| crystal | symmetry | system | theory | remark | surface energy σ [J m-2] |
|---|---|---|---|---|---|
| AuCu | I41/amd | (101) surface, 10.3 Å film | DFT (r2SCAN) | - | 1.49 |
| PtAg2 | P2/m | (100) surface, 6.9 Å film | hybrid DFT (HSE06) | doubtful: it includes the strain energy of another functional's geometry | 0.96 |